Computed values

## Si2H6 adsorbed on Rh(211) precovered with 5.6 Cl per nm², 1.07 nm² cell
rev-vdW-DF2 results
remark: this method missed its lab check on clean surfaces; an adsorbed state may be short-lived; only a state on top of the layer, and a chemisorbed one may have been missed; it may split as it lands
adsorption energy (negative if bound): -0.32 eV

## acetylacetone (enol) adsorbed on GaN(0001), with H on three in four of the top Ga atoms, coverage 0.95 per nm², intact
ωB97M-V//r2SCAN+rVV10 results
remark: not checked against measurements; the slab has an unscreened polarization field; at best metastable, as a reacted form is lower in r2SCAN+rVV10; a bond of the surface opens
adsorption energy (negative if bound): -1.92 eV